SnGe2SiO8 (P2/m), Ga replacing Ge (Ga_Ge), 1/8 substitution by HSE06 => calculated HOMO-LUMO gap 0.000 eV
L12 PtNi3(111), 4.2-Å-thick slab by PBEsol+SOC => total magnetic moment per atom 0.6 μ_B/atom
Ti12Zn2AlGa (Fm-3) by SevenNet-0 (machine-learned potential) => bulk modulus B0 106 GPa
In8Te3Se3S2 (Pm), Ga replacing In (Ga_In) (site 7 of 8), 1/16 substitution by r2SCAN+D3(BJ) => ΔE_sub 0.2 eV
Li2HfBr6 (P-31m) by HSEsol => calculated VBM–CBM gap 4.4 eV
CaRuNiGa2(100) (I-4m2), 8.3-Å-thick slab by MACE-MPA-0 (machine-learned potential) => E_surf 1.2 J m⁻²
Co5Ga6 (Immm) by HSE06 => calculated VBM–CBM gap 0.0 eV
RbLiCl2 (P4/nmm), (100) surface, 7.1 Å film by HSE06 => calculated smallest valence-to-conduction band gap at the same k-point 5.931 eV
Al3PAs2 (Cmc21) by SevenNet-0 (machine-learned potential) => polycrystalline shear modulus in the Voigt-Reuss-Hill approximation 35.32 GPa, modulus of elasticity (Hill average) 91.95 GPa, isotropic Poisson ratio (VRH) 0.302, Vickers hardness HV from an empirical formula 5.334 GPa, polycrystalline P-wave velocity 6.230 km/s, aggregate shear-wave velocity VS 3.321 km/s
CaLa2Zn(001) (Immm), 18.4-Å-thick slab by LDA => density of electronic states g(E) within roughly 0.2 eV on either side of the Fermi level 1.347 states/eV per atom
Y3AgZn2(101) (P4/mmm), 6.7-Å-thick slab by MS-B86bl (remark: doubtful: it includes the strain energy of another functional's geometry) => E_surf 1.3 J m⁻²
PdHg(001) (P213), 13.0-Å-thick slab by r2SCAN+D3(BJ)-ATM+SOC => density of electronic states g(E) within roughly 0.2 eV on either side of the Fermi level 0.288 states/eV per atom
B1 CrN, Mg replacing Cr (Mg_Cr), 1/16 substitution by HSE06 (remark: not the ground state; doubtful) => total magnetization of the cell 44 μ_B
RaSb2O6(11-20) (P-31m), 8.0-Å-thick slab by PBEsol => CBM depth below vacuum 4.8 eV
Zr2CoNi(010) (P21/m), 8.0-Å-thick slab by HISS => density of electronic states g(E) within roughly 0.2 eV on either side of the Fermi level 0.550 states/eV per atom
In2Ga3BAs6 (Pm) by SCAN+rVV10 (remark: doubtful: it includes the strain energy of another functional's geometry) => mixing energy relative to In5BAs6 and Ga5BAs6 in the Pm structure 20.44 meV per atom
Cd3HgZn4S8 (Pm), Li substituting for Zn (site 1 of 4), 1 in 8 by r2SCAN => cell parameter a 6.881 Å, lattice parameter b 3.955 Å, cell length c 13.34 Å, average bond length at the dopant site (4 nearest neighbors) 2.404 Å, ΔV/V (per-atom volumes) -0.256 %
Mg2Au (Pnma), neutral interstitial Mg (Mg_i), 24-atom simulation cell, Mg-rich chemical potentials by WC (remark: doubtful: it includes the strain energy of another functional's geometry) => energy of formation 1.5 eV
ZrO2 (P42/nmc), Pb substituting for Zr, 1 in 8 by evGW0@r2SCAN => calculated max. energy gap near EF 4.117 eV, calculated HOMO-LUMO gap 4.117 eV [expt.: undoped ZrO2 (tetragonal, P42/nmc): band gap = 5.8 eV]
Sc2HfGa5 (I4mm) by r2SCAN+SOC => density of electronic states g(E) within roughly 0.4 eV on either side of the Fermi level 0.426 states/eV per atom
LiNbO3-type ZnSnO3, Pd replacing Zn (Pd_Zn), 1/8 substitution by PBEsol => ΔE_sub 3.5 eV
VGeO4 (I41md) by CHGNet 0.3.0 (machine-learned potential) => minimum optical phonon frequency ω_min at the Γ point (imaginary modes negative) 110.5 cm⁻¹
BaI4 (P-1), (100) surface, 11.5 Å film by r2SCAN => E_surf 0.1 J m⁻²
Ni6ZnGa8 (R-3) by HSE06 (remark: doubtful: it includes the strain energy of another functional's geometry) => enthalpy of formation -0.4 eV atom⁻¹